First-principles data

LDA+SOC predicts that Na2InAlS4 (I-4) has a harmonic average of the effective mass of holes over crystal directions of 0.702 mₑ.